First-principles data

orthorhombic Fe2Pd6Au in Fmmm, V_Pd× center (next to 2 Au, 2 Fe and 8 Pd), 27-atom cell | DFT-r2SCAN | density of states within about 0.4 eV of the Fermi level 0.629 states/eV per atom | spin polarisation near the Fermi level -52.86 % | net spin moment of the cell 25.45 μB | largest spin moment on one atom 3.507 μB
Au2SeSO8 in P-4 | LAK (remark: doubtful: the average over energy may be far from the value at the Fermi level itself, and can even change the other way) | density of states within about 0.4 eV of the Fermi level 0.440 states/eV per atom
tetragonal Y2TiNbGe2 in P-4m2 | TM | density of states within about 0.4 eV of the Fermi level 0.814 states/eV per atom
cubic Co21Ga2B6 in Fm-3m, P_B center, 1 in 6 | DFT-PBEsol | density of states within about 0.4 eV of the Fermi level 1.133 states/eV per atom | spin polarisation near the Fermi level -37.75 % | net spin moment of the cell 18.92 μB | largest spin moment on one atom 1.634 μB
trigonal Sc3CoAl3Sn2 in P31m | DFT-PBEsol | density of states within about 0.4 eV of the Fermi level 0.451 states/eV per atom
monoclinic Ni3PtPd3Al in C2/c | DFT-HSE06 (remark: doubtful) | density of states within about 0.4 eV of the Fermi level 0.301 states/eV per atom
trigonal Nb10Sn7 in P-31m, Nb_i× center, 34-atom cell | r2SCAN+rVV10 | density of states within about 0.4 eV of the Fermi level 0.583 states/eV per atom
tetragonal MgPd2Zn in I4/mmm, Pd_Zn× center, 32-atom cell | DFT-HSE06 | density of states within about 0.4 eV of the Fermi level 0.196 states/eV per atom